According to HSE06 + spin-orbit coupling, electrons in Ba$_{5}$B$_{4}$O$_{10}$F$_{2}$ in C2/c, #15 has a thermopower at 300 K for a doping level of 1e+18 cm⁻³ of -436 μV K⁻¹, a thermopower at 300 K for a doping level of 1e+19 cm⁻³ of -245 μV K⁻¹, a thermopower at 300 K for a doping level of 1e+20 cm⁻³ of -107 μV K⁻¹ and a thermopower at 300 K for a doping level of 1e+21 cm⁻³ of -26 μV K⁻¹.
At the r²SCAN level, Ga$_{2}$Sr$_{3}$N$_{4}$ in C2/c, #15 (T = 300 K) shows a κ$_{L}$ along a of 4.1 W m⁻¹ K⁻¹, a κ$_{L}$,b of 3.9 W m⁻¹ K⁻¹ and a lattice thermal conductivity along the c axis of 4.3 W m⁻¹ K⁻¹.